formula & symmetry & case & functional & remark & result \\
\hline
C & Fd-3m, No. 227 & magnesium in an interstitial position (Mg$_{\mathrm{i}}$), uncharged & HSE06 & from a small supercell, whose images affect the defect strongly & magnesium–carbon separation for the 4th to 5th closest neighbouring carbon atoms 1.82 Å; bond-stretching force constant k between Mg and its 4th through 5th closest C atoms 21.8 eV/Å²; magnesium–carbon separation for the 6th to 7th closest neighbouring carbon atoms 1.90 Å; bond-stretching force constant k between Mg and its 6th through 7th closest C atoms 15.7 eV/Å²; magnesium–carbon separation for the 8th to 9th closest neighbouring carbon atoms 1.94 Å; bond-stretching force constant k between Mg and its 8th through 9th closest C atoms 13.0 eV/Å² \\
4H-SiC & P63mc & Mg on C's site, 4H polytype, quasi-cubic (k) C site, neutral, Mg relaxed off the site, like an interstitial beside a vacancy & HSE06 & from a small supercell, whose images affect the defect strongly & d(Mg–C) for the nearest C atom among the neighbours of Mg and of its original site 2.07 Å; Mg–C stretching force constant for the nearest C among the neighbors of Mg and of its initial site 6.8 eV/Å²; d(Mg–C) for the 2nd–3rd closest C neighboring Mg or its starting site 2.11 Å; k$_{stretch}$(Mg–C) for the 2nd–3rd nearest C neighbouring Mg or its starting site 5.2 eV/Å²; magnesium–silicon separation (2 closest Si atoms neighbouring Mg or its initial position) 2.25 Å; spring constant for stretching between magnesium and each of the 2 closest silicon atoms adjacent to it or to its initial position 12.6 eV/Å² \\